First-principles data

Within HSE06, the Ga2PtIrBa(100) surface (P4/nmm) (slab thickness = 8.7 Å) is found to have a D(E) averaged from about 0.2 eV below to about 0.2 eV above EF of 0.342 states/eV per atom.
the Ni3Ru4(001) surface (C2/m) (slab thickness = 22.8 Å) was studied in LDA, where its D(E) averaged from about 0.2 eV below to about 0.2 eV above EF equals 1.178 states/eV per atom.
Within HSE06, the Al2Cu2Ca(100) surface (I4/mmm) (slab thickness = 6.2 Å) (remark: doubtful) is found to have a D(E) averaged from about 0.2 eV below to about 0.2 eV above EF of 0.412 states/eV per atom.
the SnGaPt4(101) surface (P4/mmm) (slab thickness = 3.4 Å) was studied in HSE06, where its D(E) averaged from about 0.2 eV below to about 0.2 eV above EF equals 0.191 states/eV per atom.
Within r2SCAN, SnInAg (R3m) is found to have a D(E) averaged from about 0.2 eV below to about 0.2 eV above EF of 0.407 states/eV per atom and a mean Fermi speed of 10.19 10⁵ m/s.
Within r2SCAN, Zr5RuCo4 (P4/mmm) is found to have a D(E) averaged from about 0.2 eV below to about 0.2 eV above EF of 0.517 states/eV per atom, a spin polarisation in the vicinity of the Fermi level of 59.23 % and a largest on-site spin moment of 1.482 Bohr magnetons.
the CuZr4As(101) surface (P4/mcc) (slab thickness = 6.2 Å) was studied in HSE12, where its D(E) averaged from about 0.2 eV below to about 0.2 eV above EF equals 0.635 states/eV per atom.
the InLaO(100) surface (P4/nmm) (slab thickness = 4.0 Å) was studied in GAM (remark: doubtful), where its D(E) averaged from about 0.2 eV below to about 0.2 eV above EF equals 0.614 states/eV per atom.